Simulation summary

We ran r2SCAN+rVV10 on the reaction AsH* → As* + H* (decomposition of an adsorbed fragment; the group's H moves to a surface Si atom that is three or more bonds from its site) bridging neighbouring atoms of two dimers in one row (Si and Si) on Si(001) 2×1 surface without co-adsorbates (2.36 nm² slab cell) (remark: the path was followed in a higher electronic state; the reference surface relaxed to a lower form) and found that its d_H-Si (new bond, final state) is 1.49 Å.